Simulation summary

According to DFT-PBEsol, Fe12NiPd3 (space group #221) (keeping the Fe12Co3Ni lattice) has a computed band gap of 0.00 eV.
At the r²SCAN+rVV10 level, Rh4NiFe5 (space group #156) (remark: doubtful: it includes the strain energy of another functional's geometry) shows a formation energy of 0.04 eV/atom.
According to DFT (r2SCAN), Sr2Au6In (space group Fm-3m) (at 0.5 GPa) has a lattice constant a of 9.493 Å, a density of 11.43 g/cm³, a mean distance to the nearest neighbour of 2.858 Å, a shortest distance from Au to its first shell of neighbours of 2.711 Å, a longest distance from Au to its first shell of neighbours of 2.879 Å and a change in volume of -0.694 %.
At the BLYP level, Ru2Ir9Co (space group #123) (at a pressure of 3 GPa) shows a net magnetic moment of 0.05 μB/atom.
According to PET-OMAD-S (machine-learned potential), YAu4Li2 (space group #139) has an elastic constant C44 of 14.26 GPa, a Poisson's ratio (Hill average) of 0.384, a longitudinal speed of sound in a polycrystal of 3.198 km/s, a transverse speed of sound in a polycrystal of 1.386 km/s and an elastic Debye temperature of 178.8 K.
According to rVV10, C14H16N2Te6 (space group #2) (at a pressure of 4 GPa) has a volume of 11.5 Å³/atom.
At the PBEsol+DMFT level, CdMnO3 (space group I4/mcm) (on the lattice of CdTiO3) shows a largest lasting moment of a d shell in the paramagnet of 2.997 μB and a largest instantaneous moment of a d shell of 3.197 μB.
According to MACE-MPA-0 (machine-learned potential), Al3PO7 (space group #160) has a bulk modulus of 163 GPa.